Computed values

NiRh2S4 (I41/amd), P substituting for S, 1 in 16 / r2SCAN meta-GGA / density of states within about 0.4 eV of the Fermi level: 0.541 states/eV per atom
BaIrPdIn2 (P4/nmm) / DFT (PBEsol) / density of states within about 0.4 eV of the Fermi level: 0.552 states/eV per atom